| Formula | Symmetry | Theory | Result |
|---|---|---|---|
| Cs$_{3}$KAu$_{2}$H$_{6}$ | P$\bar{3}$m1 | r2SCAN+rVV10 shifted to the HSE06 gap | threshold energy for direct absorption of 1 per micrometer 3.20 eV; calculated onset energy in excess of the band gap E$_{g}$ 0.37 eV; threshold energy for direct absorption of 10 per micrometer 3.44 eV; direct absorption coefficient at 589 nm 0.00 per μm; ideal PCE at 0.5 μm absorber thickness (direct transitions only) 2.6 % |
| Na$_{2}$LiSnBr$_{6}$ | R3 | HSE06 | highest Sn on-site moment magnitude within atom-centered spheres 0.25 Bohr magnetons |
| HgV$_{2}$Cl$_{4}$ | C2/m | HSE06 | calculated VBM–CBM gap 3.28 eV |
| Ba3Ga2HfO8 | P-3m1 | r2SCAN shifted to the HSE06 gap | ordinary refractive index at 589 nm 1.91; n$_{c}$(589 nm) 1.98 |
| CsNpPuO$_{6}$ | C2/m | r2SCAN+U | net magnetic moment μ 0.33 Bohr magnetons per atom |
| KNaFeBr$_{4}$ | P2$_{1}$ | HSE06 | highest Fe on-site moment magnitude within atom-centered spheres 3.53 Bohr magnetons |
| MgPd$_{3}$H | Pm$\bar{3}$m | r²SCAN | E$_{f}$ -0.45 eV per atom |
| CuI$_{3}$ | P$\bar{1}$ | r2SCAN+rVV10 | g(E$_{F}$) 0.12 per eV per atom |
| K$_{2}$(N$_{3}$)I | P4/mbm | r²SCAN | V/N 23.7 Å³/atom |
| Sc$_{8}$CAs$_{3}$Se$_{3}$ | R$\bar{3}$m | r²SCAN | g(E$_{F}$) 0.66 per eV per atom |
| TlGdTe$_{2}$ | R$\bar{3}$m | r2SCAN+rVV10 | mean atoms-in-molecules (AIM) charge on Tl 0.50 e; mean atoms-in-molecules (AIM) charge on Gd 1.74 e; mean atoms-in-molecules (AIM) charge on Te -1.12 e |
| Ti$_{8}$Mo$_{2}$Mn | C2/m | r²SCAN | calculated VBM–CBM gap 0.00 eV |